First-principles data

Formula, Space group, Case, Theory, Result, experimental value
tetragonal SrSiP2, "I-42d, No. 122", -, HSEsol, calculated minimum direct band gap 1.75 eV; calculated band gap in the presence of spin-orbit coupling 1.75 eV; crystallographic density Dx 3.31 g/cm3; energy relative to the most stable decomposition products 16 meV atom⁻¹, -
Ba3BiO5, C2/m, -, r²SCAN, K0 77 GPa, -
alpha-Fe2O3, R-3c, (01-12) surface, r2SCAN+U+rVV10, surface energy γ 1.55 J/m², Fe2O3 (R-3c): mean surface energy 1.35 J/m² (300 K)
Zr4TlC2, P63/mmc, (10-10) surface, r²SCAN, WF 3.46 eV, -